Simulation summary

Formula; Symmetry; System; Functional; Remark; Result
HgZn2S3 (110) surface; P21; 11.4 Å film; r2SCAN meta-GGA; -; electron affinity χ 4.21 eV
Ba5SnS6; C2/m; point defect Ar_i[0], 36-atom cell; AM05; -; "computed largest spacing between adjacent energy levels near the Fermi level 1.798 eV; computed energy gap between occupied and unoccupied states 1.798 eV"
TiW7; P-4m2; point defect Re_W (site 2 of 3), 1 in 28; DFT (PBEsol); -; electronic DOS in a window of about ±0.4 eV centered on the Fermi energy 0.613 states/eV per atom
MgHgZnTe3 (010) surface; Cm; 4.5 Å film; PBEsol+D3; -; computed band gap Eg 2.20 eV
AuCuIn2Te4; I-42m; Pb substituting for Au, 1 in 5; DFT (PBEsol); -; computed energy gap between occupied and unoccupied states 0.000 eV
YZrCu4Si4; P4/mmm; -; MACE-MPA-0 (machine-learned potential); -; E_form -0.53 eV atom⁻¹
φ-AgIn2; -; point defect Li_In, 1 in 16; r2SCAN meta-GGA; -; "mean distance between the dopant and its 15 nearest neighbours 3.320 Å; per-atom volume change ΔV/V0 -1.228 %"
Zn12In; C2/m; point defect In_Zn[0] (site 3 of 3), 26-atom cell, In-rich; PET-MAD-S 1.6 (machine-learned potential); -; E_form 0.48 eV
La4BiAs2Te; P2/m; point defect V_Bi[0], 32-atom cell, from the pure elements; AM05; doubtful: it includes the strain energy of another functional's geometry; E_form 2.85 eV
Ni2In2Bi (11-20) surface; P3m1; 8.8 Å film; DFT (PBEsol); -; electron work function 4.16 eV
AgAlSiTe4; I-4; -; MACE-MPA-0 (machine-learned potential); -; atomic volume 32.1 Å³ per atom
Ti4NbGa3 (100) surface; I4/mmm; 10.9 Å film; vdW-DF2; doubtful: it includes the strain energy of another functional's geometry; surface energy σ 1.39 J/m²
Si2CGe; C2; (100) surface, 6.9 Å film; r2SCAN meta-GGA; -; surface energy σ 1.24 J/m²
LaCr2Si2C; P4/mmm; neutral La vacancy, 24-atom cell; r2SCAN meta-GGA; doubtful: the cells may be in different spin or electronic states, so their differences needn't come from the stated change; electronic DOS in a window of about ±0.4 eV centered on the Fermi energy 0.457 states/eV per atom
Mn2SSe2; R-3m; -; rVV10; -; "cell length a 3.587 Å; c-axis lattice parameter 26.51 Å; density ρ 5.057 g/cm3; average nearest-neighbor distance 2.522 Å; average spacing between adjacent layers 8.838 Å"
NpAs2; P4/nmm; point defect V_As[0] (5-fold site), 24-atom cell, Np-rich; DFT (PBEsol); -; E_form 1.72 eV
In4AlP2As3; Imm2; Si substituting for P (next to 4 In), 1 in 6; r2SCAN meta-GGA; -; "cell length a 4.175 Å; lattice parameter b 4.202 Å; c-axis lattice parameter 29.98 Å; mean distance between the dopant and its 4 nearest neighbours 2.564 Å; per-atom volume change ΔV/V0 0.529 %"
dittmarite-type KH2MnPO5 (100) surface; -; 5.7 Å film; DFT (PBEsol); not the ground state; maximum site-projected spin moment 3.894 μB
InSb2S4F; -; point defect Ge_Sb (5-fold site) in a sheet, 1 in 8; r2SCAN+D3(BJ)-ATM; doubtful; E_vac − E_VBM 5.66 eV
MgPbSnS3; P3m1; -; HSE06 hybrid DFT; -; computed min. direct gap 0.867 eV
Ba2MgSeO6; Fm-3m; point defect V_O[0], 40-atom cell, from the pure elements; WC; doubtful: it includes the strain energy of another functional's geometry; E_form 1.91 eV
Ag2TlAsS4; I222; -; HSE06 hybrid DFT; doubtful; computed band gap Eg 2.15 eV
Ti6Al2P; P-62m; neutral Ti vacancy (13-fold site), 54-atom cell; r2SCAN meta-GGA; -; maximum host-atom displacement 0.217 Å
VSn2S4Se2; C2/m; sheet, 2 layers; rev-vdW-DF2; -; magnetization M 0.10 μ_B/atom